formula & space group & case & method & remark & result \\
\hline
TiNbC2 & R-3m & - & r²SCAN & - & atomic volume 10.7 Å^3/atom \\
GaHfSe$_{3}$ & R-3 & - & r2SCAN+rVV10 & - & modulus of rigidity 20 GPa; modulus of elasticity 52 GPa \\
ZnV3O8 & Iba2 & - & r2SCAN+U & the magnetic order is undecided & net magnetization 0.08 Bohr magnetons per atom \\
CaPbGe & Cmcm & - & r²SCAN & - & atomic volume 27.5 Å^3/atom \\
BaNi$_{5}$Ga$_{3}$ & Pmma & - & r²SCAN & - & net magnetization 0.00 Bohr magnetons per atom \\
Y24UMo3O48 & R-3 & - & r²SCAN & - & formation energy from the elements -3.63 eV per atom \\
ordered Ta$_{1.5}$Nb$_{0.5}$Si (130) surface & Fmm2 & - & r²SCAN & - & workfunction 4.27 eV \\
GeTe2 & P-3m1 & (11-20) surface & r2SCAN+rVV10 & - & workfunction 5.13 eV \\
SrNiO$_{2}$ & Pnma & - & r²SCAN & - & ρ 5.02 g/cm3; signed distance to the hull of all other phases (positive above) 7 meV per atom; cohesion energy 5.12 eV per atom \\
Sr3Ru8O16 & P-1 & - & r²SCAN & - & modulus of rigidity 45 GPa; modulus of elasticity 119 GPa \\
AgPbBiO2Te & P4/nmm & - & HSE & - & calculated E$_{g}$ (direct) 1.40 eV \\
PbLa$_{2}$Sb$_{2}$Te$_{3}$ (001) surface & P4/nmm & - & RPBE & - & ΔE$_{ads}$ of undissociated H$_{2}$O at the RPBE level -0.09 eV \\
LaY$_{7}$N$_{8}$ & Fm-3m & - & r²SCAN & - & atomic volume 15.2 Å^3/atom \\
RaBa$_{3}$O$_{4}$ & Pm-3m & - & DFT-LDA & - & modulus of rigidity 38 GPa; modulus of elasticity 99 GPa \\
Be$_{7}$HgPo$_{6}$Te$_{2}$ & C2 & - & r²SCAN & - & bulk modulus K 50 GPa \\
SbB$_{4}$As$_{3}$O$_{16}$ & P-4 & point defect V$_{\mathrm{O}}^{0}$, under oxygen-rich conditions & r²SCAN & - & formation energy E$_{f}$ 2.10 eV \\